GeSi5N8 (space group R-3m) by DFT (PBE) => lattice constant a 5.563 Å, lattice constant c 13.69 Å
InSn, (010) film, about 10 Å thick ({110} on the underlying cubic axes), with Tl for the outermost In by DFT (PBEsol) => work function 3.85 eV
ZnAlCrS4 (space group Imma) by HSE06 hybrid DFT (remark: doubtful: it includes the strain energy of another functional's geometry) => energy of mixing from ZnCr2S4 and ZnAl2S4 in the I41/amd structure -3.423 meV/atom
6R-TaS2, neutral sulfur vacancy (site 2 of 4), 24-atom cell by r²SCAN+rVV10 => mean outward shift of the defect site's first shell of neighbours 0.187 Å, largest shift of a host atom 0.469 Å
YScO3 (space group Pnma), (100) surface, 11.5 Å film by DFT (PBE) => surface energy 1.18 J/m²
ZrTiN2 (space group R-3m), titanium-site iron, 1 in 7 by DFT (PBE) => density of states within about 0.4 eV of the Fermi level 0.391 states/eV per atom, spin polarisation near the Fermi level -12.78 %, net spin moment of the cell 3.243 μB, largest spin moment on one atom 3.045 μB
Pd6ZnPb (space group P4/mmm) by r2SCAN meta-GGA => density of states within about 0.4 eV of the Fermi level 0.766 states/eV per atom
SrCdSnH2 (space group P3m1), (11-20) surface, 7.1 Å film by HSE06 hybrid DFT => theoretical smallest direct gap 1.110 eV
diamond cubic Si (space group Fd-3m), (001) surface, 6.8 Å film, hydrogen-capped by r2SCAN meta-GGA => ionization energy 5.47 eV
Ge3Si3N8 (space group R3), nitrogen-site carbon (next to 3 Ge), 1 in 16 by PBE0@PBE => theoretical gap between filled and empty levels 3.075 eV, net spin moment of the cell 1 μB, largest spin moment on one atom 0.242 μB
KRbAl2Ge2O8 (space group P3), H substituting for O (site 3 of 4), 4.17% H by DFT (PBE) => net spin moment of the cell 1 μB, largest spin moment on one atom 0.101 μB
Hf2ZrMoPb2 (space group Immm) by DFT (PBEsol) (remark: without LO-TO splitting) => highest zone-center phonon 226 cm⁻¹
TaNbN2 (space group Cm), Hf substituting for Nb (site 1 of 2), 1 in 6 by r2SCAN meta-GGA (remark: doubtful) => density of states within about 0.4 eV of the Fermi level 0.185 states/eV per atom
ZrTi2N3 (space group P-3m1), neutral zirconium-on-titanium antisite, 24-atom cell, from the pure elements by DFT (PBE) => formation energy 0.18 eV
WSiC2 (space group P63mc), Bi substituting for Si, 1 in 8 by DFT (PBEsol) (remark: doubtful: it includes the strain energy of another functional's geometry) => substitution energy 3.69 eV
zinc-blende GdO, (110) surface, 7.6 Å film by r2SCAN meta-GGA (remark: not the ground state) => largest spin moment on one atom 6.832 μB
AgAuF4 (space group I4/mcm), silver-site sodium, 1 in 4 by HSE06@PBE (remark: doubtful) => theoretical widest gap near the Fermi level 2.881 eV
SiSn (space group Imm2) by PET-MAD-S 1.6 (machine-learned potential) => volume 27.1 Å³ per atom
CoSi2, (110)-oriented slab, about 11 Å thick, with Pt for the outermost Si by RPBE => density of states within about 0.2 eV of the Fermi level 0.614 states/eV per atom
HfSnS2Se2 (space group Pm), two-dimensional crystal, 1 layer by PET-OMat-S+D3(BJ) (machine-learned potential) => cleavage energy 0.34 J/m²
Pb2HfTiO6 (space group I4mm) by DFT (PBE) => volume 13.7 Å³ per atom
ThFeB4 (space group Cmmm) by r2SCAN meta-GGA => volume 10.7 Å³ per atom
GeSiO4 (space group Cmmm), (010) surface, 9.3 Å film by DFT (PBE) => ionization energy 7.53 eV
anatase-type ZrO2 (space group I4_1/amd) by optB88-vdW => theoretical band gap 3.75 eV; vs expt.: ZrO2 (phase not stated): band gap = 5.8 eV